| Crystal | Case | Method | Remark | Harmonic O–H stretch wavenumber [1/cm] | O–H bond length [Å] | Bader atomic charge of H [e] |
|---|---|---|---|---|---|---|
| interstitial H in amorphous InGaZnO4 of low density (5.53 g/cm³) | charge +1, as a hydroxyl whose O is bonded to Ga at 1.91 Å, In at 2.08 Å, with the next O 1.68 Å from H | r2SCAN meta-GGA | a learned potential made the glass; this method's wavenumbers just missed their lab check | 3203 | 0.989 | 0.63 |